First-principles data

Q: What does DFT (r2SCAN) give for Br substituting for C in Ti2GaC MAX phase [P63/mmc] (1 in 8)?
A: The near-Fermi-level density of states (DOS, window half-width ≈ 0.4 eV) is 0.425 states/eV per atom.

Task: estimate the DFT (PBEsol) result for a Pt-on-Ru substitution (site 1 of 3) in Ru7B3 [P6_3mc, no. 186] (1 in 28).
Answer: near-Fermi-level density of states (DOS, window half-width ≈ 0.4 eV) 0.858 states/eV per atom

Q: What does DFT (PBEsol) give for a neutral Ru vacancy defect in RuNi6Zn [P4/mmm, no. 123] (32-atom cell)?
A: The near-Fermi-level density of states (DOS, window half-width ≈ 0.4 eV) is 1.376 states/eV per atom, the spin polarization near the Fermi level is -9.96 %, the total spin moment m_s of the cell is 5.759 μB and the largest local spin magnetic moment μ_spin is 0.362 μB.

Q: What does N12 give for a neutral Pt-on-Mn antisite (site 2 of 2) in Mn3PtN [P-4m2] (40-atom cell)?
A: The near-Fermi-level density of states (DOS, window half-width ≈ 0.4 eV) is 0.842 states/eV per atom, the spin polarization near the Fermi level is -1.76 %, the total spin moment m_s of the cell is 3.435 μB and the largest local spin magnetic moment μ_spin is 3.123 μB.

Q: What does hybrid DFT (HSE06) give for Sr5Ag2In [Fmmm]?
A: The near-Fermi-level density of states (DOS, window half-width ≈ 0.4 eV) is 0.630 states/eV per atom.

Q: What does DFT (PBEsol) give for a neutral N interstitial in CrNi14Cu [P4/mmm, no. 123] (32-atom cell)?
A: The near-Fermi-level density of states (DOS, window half-width ≈ 0.4 eV) is 1.464 states/eV per atom, the spin polarization near the Fermi level is -32.98 %, the total spin moment m_s of the cell is 11.22 μB and the largest local spin magnetic moment μ_spin is 0.738 μB.

Task: estimate the SOGGA result for LaZr2NiN4 [Cmcm, no. 63].
Answer: near-Fermi-level density of states (DOS, window half-width ≈ 0.4 eV) 0.390 states/eV per atom

Task: estimate the r2SCAN+SOC result for neutral antisite P on the Pd sublattice in BaPdCu5P2 [P4/mmm, no. 123] (36-atom cell).
Answer: near-Fermi-level density of states (DOS, window half-width ≈ 0.4 eV) 0.368 states/eV per atom